We ran DFT-HSE06 on S on O's site next to Ti on Hf's site in monoclinic HfO2 (P21/c) (charge +1, spin 1/2, on the O site with 3 Hf at a mean 2.08 Å, about C1 symmetry, nucleus: Hf with 6 O at 2.03 to 2.21 Å and 1 S at 2.87 Å, 2.87 Å from the atom with the most spin) (remark: this charge is never the stable one; the isotropic part lacks core polarization) and found that its principal ¹⁷⁷Hf hyperfine value (smallest in size) is 6.05 MHz, its principal ¹⁷⁷Hf hyperfine value (middle in size) is 6.40 MHz and its principal ¹⁷⁷Hf hyperfine value (largest in size) is 18.1 MHz.